DFT results

- bare Cu(111) surface versus a methylated amorphous SiO2 surface used to model SiOCH, with 2.8 Si-CH3 and 1.4 OH per nm², initial uptake of bis(cyclopentadienyl)ruthenium with no inhibitor, at 10 Pa precursor: transition-state theory on optB88-vdW//r2SCAN+rVV10 (no better than guessing on published processes) (remark: r2SCAN+rVV10 missed its lab check on sticking probabilities; first steps on ideal surfaces, not a film's selectivity; one patch of a glass that a learned potential made; the slab may have a lower form; this approach missed its lab check on selectivity; uptake on Cu(111) may be too high; uptake on SiOCH may be too low) log10(R_Cu(111)/R_SiOCH) for uptake at 150 °C 11.2, log10(R_Cu(111)/R_SiOCH) for uptake at 250 °C 8.3, log10(R_Cu(111)/R_SiOCH) for uptake at 350 °C 6.5